Computed values

LAK ΔSCF on r2SCAN geometries run on amorphous InGaZnO4, O atom (neighbours Ga at 1.80 Å (which has 4 O), Zn at 1.86 Å (4 O), Zn at 1.94 Å (4 O); 2.52 Å from the defect) at an O vacancy (charge +2; the missing O was bonded to 1 In, 1 Ga and 1 Zn; nearest metals In at 1.7 Å, Zn at 2.1 Å, Zn at 3.0 Å, Ga at 3.1 Å and Ga at 3.4 Å) (remark: not checked against measurements; a learned potential made the glass; includes a lasting rearrangement of the glass; without the cell's charged background, about 0.2 eV higher per unit of positive charge) finished: core-level O 1s binding-energy shift (relative to its element's mean in the defect-free film) = -0.03 eV